DFT results

- BiPd2Ba [Pmmn, no. 59]: r2SCAN+rVV10 g(EF) 0.45 per eV per atom